First-principles data

Crystal, Symmetry, System, Functional, Remark, Result
Cl-terminated Si(111) with one Cl per top-layer Si atom, -, "etch step (*Si)SiCl3 → *SiCl + SiCl2(g) (SiCl2 leaving; once the site has reacted with 2 HCl), 1.15 nm² cell", r²SCAN+rVV10, not checked against measurements; includes the strain of a crowded layer, "reaction energy to the adsorbed products, before desorption 0.12 eV"
glassy InGaZnO4, -, "Zn atom (bonded to 3 O; to 4 O without the defect; 2.67 Å from the defect) at an O vacancy holding two H (charge +2; as one H on metal and a hydroxyl; the missing O was bonded to 2 In and 1 Zn; nearest metals In at 2.0 Å, In at 2.3 Å, Zn at 2.7 Å, Ga at 3.4 Å and Ga at 3.6 Å)", r2SCAN meta-GGA, "not checked against measurements; a learned potential made the glass; the structure isn't a minimum in HSE06; without the cell's charged background, about 0.2 eV higher per unit of positive charge; with the core hole its sign may differ", "initial-state Zn 1s core-level shift (CLS) from the mean Zn binding energy in the defect-free film 0.45 eV; initial-state contribution to the Zn 1s binding energy shift, referenced to the same atom with no defect present 0.87 eV"
insertion reaction SiH3N(CH3)2 + SiH2 → CH3N(CH3)SiH2SiH3 in the gas phase, -, -, ωB97X-D3(BJ), -, "bond length r(Si–H) (reactant 1, reacting bond) 1.49 angstrom; BO_Mayer(Si–H) of the reacting bond in reactant 1 0.95; Hirshfeld stockholder charge of the first reactant's silicon atom 0.34 e"
O2* → 2 O* on Cp-precovered Ru(0001) (1.3 Cp/nm²), -, 1.59 nm² cell, harmonic transition-state theory on RPBE//rev-vdW-DF2, an adsorbed state may be short-lived; it may split as it lands, log10 of the forward rate constant in s⁻¹ at 200 °C 13.0; log10 of the forward rate constant in s⁻¹ at 300 °C 13.0; log10 of the forward rate constant in s⁻¹ at 400 °C 13.0
wurtzite AlN co-doped with Sr (8.33% of cation sites) and Hf (8.33% of cation sites), -, "stress-free, one quasi-random Al40Sr4Hf4N48 cell, single domain", r²SCAN+rVV10, not checked against measurements, "piezoelectric stress coefficient e33 1.48 C/m2; piezoelectric stress coefficient e31 -0.58 C/m2; piezoelectric stress coefficient e15 -0.38 C/m2; substrate-clamped piezoelectric coefficient (e31,f) -1.14 C/m2"
gaseous ScCl3(C2H4), -, name: trichloro(ethylene)scandium, binary-encounter-Bethe (BEB) theory on Hartree-Fock orbitals with an ωB97M-V threshold, not checked against measurements; Hartree-Fock's electronic state may differ from DFT's, electron-impact TICS at 100 eV 16.4 Å²; electron-impact TICS at 200 eV 12.8 Å²; electron-impact TICS at 500 eV 7.47 Å²; electron-impact TICS at 1000 eV 4.51 Å²
gas-phase reaction Co(Me-amd)2 → Co(Me-amd) + Me-amd, -, "Me-amd: N,N'-dimethylacetamidinate", ωB97M(2)//PBE0-D3(BJ), not checked against measurements; a ground state's spin is unsure, enthalpy of reaction at 298 K 389.3 kJ/mol
ordered InAs0.25P0.75, "P-43m, #215", "Ti_i center, an ordered alloy, with the pure elements as reservoirs", r²SCAN+rVV10 with HSE06 band edges, a lower state may be missing; not checked against measurements, defect formation enthalpy with the Fermi energy at midgap 0.79 eV; most stable charge state with the Fermi level at midgap 2 e
amorphous indium-zinc oxide (1:3 In:Zn), -, "O atom (bonded to 2 In and 2 Zn at 1.93 to 2.22 Å), defect-free, quenched sample 3", LAK on r²SCAN geometries, "such values missed their lab check; a learned potential made the glass; the sign means little, as η is near 1", nuclear quadrupole coupling constant C_Q of ¹⁷O 2.36 MHz
amorphous In-Ga oxide (In:Ga = 1:1), -, "O atom (bonded to 3 In; to 3 In and 1 Ga without the defect; 2.32 Å from the defect) at an O vacancy holding one H (charge +1; as H on metal; the missing O was bonded to 2 In and 2 Ga; nearest metals In at 2.2 Å, Ga at 2.4 Å, Ga at 2.4 Å, In at 2.8 Å and Ga at 3.4 Å)", LAK on r²SCAN geometries, "such values missed their lab check; a learned potential made the glass; the sign means little, as η is near 1", nuclear quadrupole coupling constant C_Q of ¹⁷O 4.34 MHz
C5H5 adsorbate layer on the molybdenum (110) surface, -, 1.12 nm² cell, rev-vdW-DF2, -, work function at an adsorbate density of 0.9 nm⁻² 4.19 eV; mean atoms-in-molecules (Bader) net charge per adsorbate at 0.9 per square nanometre -0.94 e; work function at an adsorbate density of 1.8 nm⁻² 3.74 eV; mean atoms-in-molecules (Bader) net charge per adsorbate at 1.8 per square nanometre -1.03 e; work function at an adsorbate density of 2.7 nm⁻² 3.52 eV; mean atoms-in-molecules (Bader) net charge per adsorbate at 2.7 per square nanometre -1.16 e
standard-density a-SiO2 network prepared by the bond-switch technique, -, "one Ar atom, at one cell's lowest site, centred 3.2 Å from the nearest atom of the undisturbed glass, closest contact Ar to O 3.22 Å, at rest", r²SCAN+rVV10, the glass is a bond-switching model, highest harmonic normal-mode frequency of the gas species with the glass network fixed 80 cm-1; 2nd largest harmonic wavenumber of the guest species with the host immobilized 40 cm-1
W(110) (clean surface), -, "reaction Hf(OiPr)4 → C12H27HfO4* + H* (by C-H scission; Hf(OiPr)4 = tetraisopropoxohafnium) at a full inhibitor layer of acetylacetone (enol) (bound by Hacac → C5H7O2* + ½ H2; 2.7 per nm²), 1.48 nm² cell, gas at 10 Pa", transition-state theory on rev-vdW-DF2//r²SCAN+rVV10, not checked against measurements; with estimated vibrations, "Arrhenius activation energy of the surface reaction starting from the adsorbed state at 250 °C 2.05 eV; log k (base 10, k in s⁻¹) for the surface reaction from the adsorbed state at 250 °C -10.1; log10 kr (reverse reaction, kr in s⁻¹) at 250 °C 6.8; log10 of the reactive sticking coefficient at 250 °C -23.8"
NH3* → NH2* + H* on Rh(111) precovered with 4.0 Cl/nm², -, 1.01 nm² cell, rev-vdW-DF2, this method missed its lab check on clean surfaces' barriers, "forward activation barrier from the adsorbed reactant 1.48 eV; reverse reaction barrier with respect to separately adsorbed products 1.03 eV; transition-state energy relative to the gas-phase reactant 0.32 eV; ΔΔE_TS (covered − clean, each vs. gas phase) 0.09 eV"
gaseous RuMe(CO)2, -, name: dicarbonyl(methyl)ruthenium, ωB97X-D3(BJ), -, zero-point energy correction 1.404 eV
isolated neutral Zr–Mo atom pair, -, "lowest electronic state found, relative to the separate atoms", scalar-relativistic MP2, "not checked against measurements; less sure, as one determinant describes the pair poorly; far from CCSD(T), as second order isn't enough", potential energy of interaction with the atoms 1.8 Å apart -3.535 eV
ordered Hf0.5Zr0.5O2, "Cmmm, #65", W_Hf center, DD-RSH-CAM, "spin-orbit coupling matters here, and is left out; less sure for a partly filled d or f shell", transition level ε(+2/+1) measured from the VBM 3.60 eV; transition level ε(+2/+1) measured down from the CBM 2.85 eV; transition level ε(+1/0) measured from the VBM 4.20 eV; donor ionization energy (+1/0) 2.25 eV; acceptor ionization energy (0/-1) 4.72 eV; transition level ε(0/-1) measured down from the CBM 1.73 eV
B interstitial at the (011) twin boundary of C54-type TiSi2, -, "one solute atom per 1.13 nm², with a the shortest axis and c the longest", DFT (PBEsol), not checked against measurements, "E_seg at the most stable site, relative to a bulk TiSi2 interstitial site (negative = bound) -0.11 eV"
reaction Ti(C6H6)2(g) + 1/2 [Al(N(CH3)2)3]2(g) + 33/2 H2(g) → TiAl(s) + 3 CH3NCH2(g) + 12 CH4(g), -, -, RPBE//rev-vdW-DF2, "this method missed its lab check, putting depositions too far uphill", ΔE_elec of reaction -11.32 eV; reaction free energy at 200 °C with each gas at 1 bar -8.82 eV; reaction free energy at 300 °C with each gas at 1 bar -8.76 eV; reaction free energy at 400 °C with each gas at 1 bar -8.64 eV
Cu2O(100) with 5.6 bridging OH per nm² (a model of copper's native oxide), -, "reaction C6H6N* + H* → aniline at a full inhibitor layer of aniline (bound by aniline + OH* → C6H6N* + H2O; 4.2 per nm²), 1.43 nm² cell", r²SCAN+rVV10, this method missed its lab check on layers' densities and losses; a higher saddle may lie on the way, kinetic barrier 1.44 eV
"In-Ga-Zn oxide (amorphous, 2:1:1 metal atomic ratio)", -, "In atom (bonded to 5 O and 1 H; to 6 O without the defect; 2.08 Å from the defect) at an O vacancy holding one H (charge +1; as H on metal; the missing O was bonded to 1 In, 1 Ga and 1 Zn; nearest metals Ga at 1.7 Å, Zn at 2.1 Å, In at 2.1 Å, In at 3.6 Å and In at 3.8 Å)", LAK on r²SCAN geometries, "such values missed their lab check, which had only other elements; a learned potential made the glass", ¹¹⁵In quadrupole coupling C_Q (eQV_zz/h) -252 MHz
adsorbate-free Co(0001) surface, -, "ordered monolayer of the alcohol C8H18O (R-OH → RO* + ½ H2, R = octyl), 4.76 molecules per nm², 1 per cell", rev-vdW-DF2, this kind of calculation missed its lab check, "film thickness from the topmost atom of the uncoated substrate to the topmost atom of the monolayer, ignoring hydrogen 9.8 angstrom"
"In-Ga-Zn oxide (amorphous, 1:3:6 metal atomic ratio)", -, "Zn atom (bonded to 4 O; 2.60 Å from the defect) at an O vacancy holding two H (charge +2; as one H on metal and a hydroxyl; the missing O was bonded to 1 Ga and 3 Zn; nearest metals Ga at 1.7 Å, Zn at 2.0 Å, Zn at 2.1 Å, Zn at 2.4 Å and Ga at 3.3 Å)", r2SCAN meta-GGA, such values missed their lab check; a learned potential made the glass; includes a lasting rearrangement of the glass, electric quadrupole interaction constant C_Q(⁶⁷Zn) 17.4 MHz; ηQ 0.26
alpha-alumina, "R-3c, #167", "Zn_Al-H_i complex, charge 0, C1 symmetry, local vibrational mode: the 3rd highest of 3, a bend or wag of H across its bond to O", r2SCAN meta-GGA, -, harm. freq. 1030 cm-1; harmonic vibrational frequency with ¹⁸O substituted for ¹⁶O at an O site 0.99 Å from the defect H atom 1026 cm-1
aqueous cleavage of the Hf-O bond of Hf(OH)3-OY(OH)2(H2O) (a cluster model of doped or mixed HfO2) by HF, -, "3 further explicit waters, etchant at 1 mol/L, a path on which the metal first binds the new group", r²SCAN-D4/SMD//B3LYP-D4, "this method missed its lab check; includes the metal's uptake of water; the metal may hold too few waters; forms with a further bridge, which can be much lower, were left out", "ΔG(separated reactants → reactant complex) at 25 °C -104.6 kJ/mol; G(TS1) − G(separated reactants) for Hf–F formation at 25 °C -83.6 kJ/mol; G(intermediate) − G(separated reactants) at 25 °C (bond intact, new non-aqua ligand on the metal) -145.8 kJ/mol; ΔG(isolated reactants → transition state 2) for cleavage of the Hf–O bond at 25 °C -89.4 kJ/mol; Gibbs energy ΔG of the post-reactive complex relative to the reactants at infinite separation (25 °C) -111.5 kJ/mol"
gas-phase dissociative electron attachment e⁻ + IrCp(CO)(CNMe) → IrCp(CO) + CNMe⁻ (as loosely held pieces), -, CNMe: methyl isocyanide, ωB97M-V//ωB97X-D3(BJ), not checked against measurements; a ground state's spin is unsure, thermochemical reaction threshold ΔE(0 K) 3.09 eV
monoclinic ZrO2, P21/c, "Os on Zr's site, in its lowest form at each charge", HSE06 hybrid DFT, not checked against measurements, "transition level ε(+1/0) measured from the VBM 2.77 eV; linear pressure coefficient of ε(+1/0) − E_VBM 0 meV/GPa; d(EC − ET)/dp, +1/0 level -4 meV/GPa"
CH2CCH* → CHCCH* + H* on the N-terminated ε-TaN(10-11) surface, -, -, optB88-vdW//rev-vdW-DF2, not checked against measurements, reaction energy for separately adsorbed reactants and products 0.27 eV
wurtzite AlN co-doped with Be (12.5% of cation sites) and Zr (12.5% of cation sites), -, "stress-free, one quasi-random Al36Be6Zr6N48 cell", HSE06 hybrid DFT, the same calculation in r2SCAN+rVV10 missed its lab check; linear only in small fields; linear only in small strains; functionals disagree widely, kt² 5.7 %
reaction H2* → 2 H* on Si-terminated NiSi2(111), -, -, harmonic transition-state theory on r²SCAN+rVV10//rev-vdW-DF2, the same calculation in rev-vdW-DF2 missed its lab check on barriers, "log10 of the forward rate constant in s⁻¹ at 200 °C 1.9; log10 of the forward rate constant in s⁻¹ at 300 °C 3.2; log10 of the forward rate constant in s⁻¹ at 400 °C 4.0; 300 °C reverse rate constant per site at unit coverages, log10(k/s⁻¹) 0.0; reactive sticking coefficient at 300 °C (log10) -8.1"
"F/NH-terminated a-Si3N4 (4.3 F/nm², 4.3 NH/nm²)", -, "etch step (*N)SiF3 + H(g) → *N• + SiHF3(g) (H• breaking the last Si-N back bond, from the Si side; once the site has reacted with 2 HF), at a site with one Si that starts bonded to F at 1.57, F at 1.58, F at 1.58 and N at 1.67 Å, whose 1.67 Å bond breaks, 1.16 nm² cell", HSE06-D3(BJ)//r²SCAN+rVV10, "not checked against measurements; one patch of a glass that a learned potential made; one site of one small amorphous model; the surface is metastable, as it has a lower form", binding energy of the reactant to the surface (negative if bound) -0.02 eV
amorphous In-Ga-Zn oxide (In:Ga:Zn = 3:2:1), -, "O atom (bonded to 3 In and 1 Ga; 3.51 Å from the defect) at interstitial H (charge +1; as a hydroxyl; nearest metals Ga at 2.4 Å, In at 2.6 Å, Zn at 2.6 Å, Ga at 2.8 Å and In at 3.1 Å)", LAK on r²SCAN geometries, such values missed their lab check; a learned potential made the glass, nuclear quadrupole coupling constant C_Q of ¹⁷O -2.72 MHz